{"compound": "rhombohedral yttrium scandium indium nitride (YSc2InN4)", "space_group": "R-3m, no. 166", "system": "-3.6% uniaxial strain along [0001]", "method": "HSE06 hybrid DFT", "calculated band gap [eV]": 1.73}
{"compound": "tetragonal SbNbS4", "space_group": "I-4, no. 82", "method": "MACE-MPA-0 (machine-learned potential)", "heat of formation [eV per atom]": -0.41}
{"compound": "BaCaTi2O6", "space_group": "Amm2", "method": "r2SCAN+rVV10", "V/N [Å^3/atom]": 12.2}
{"compound": "TaTiN2", "space_group": "Cm", "method": "GGA-PBEsol", "V/N [Å^3/atom]": 12.4}
{"compound": "orthorhombic GeSi11", "space_group": "Pmm2, no. 25", "system": "+3% uniaxial strain along [010], other dimensions held", "method": "GGA-PBEsol", "remark": "doubtful: the gap is so narrow that the bands may be inverted", "average electron effective mass [m_0]": 0.29}
{"compound": "rhombohedral indium gallium aluminum selenide (InGaAl2Se6)", "space_group": "R3, no. 146", "method": "LAK", "V/N [Å^3/atom]": 22.7}
{"compound": "alpha-Si3N4", "method": "GFN1-xTB (tight binding)", "directionally averaged hole effective mass (harmonic mean) [m_0]": 2.410}
{"compound": "hexagonal tantalum tungsten nitride (TaW2N3)", "space_group": "P-62c, no. 190", "system": "+1.2% biaxial strain in the (0001) plane", "method": "MACE-MPA-0 (machine-learned potential)", "E_strained − E_unstrained [meV atom⁻¹]": 7.263, "average in-plane stress (tensile positive) [GPa]": 9.067}
{"compound": "trigonal Cd4S3Te", "space_group": "P3m1, no. 156", "method": "GGA-PBEsol", "bulk elastic modulus [GPa]": 54}
{"compound": "Nb2CS MAX phase", "space_group": "P63/mmc", "method": "MACE-MPA-0 (machine-learned potential)", "heat of formation [eV per atom]": -0.82}
{"compound": "tetragonal platinum cobalt silicide (PtCo3Si4)", "space_group": "P4mm, no. 99", "method": "PET-OMat-S (machine-learned potential)", "min. optical phonon freq. at Γ (imag. as negative) [cm-1]": 87.49}
{"compound": "Mg3GaP", "space_group": "Pm-3m", "method": "GGA-PBE", "bulk elastic modulus [GPa]": 41}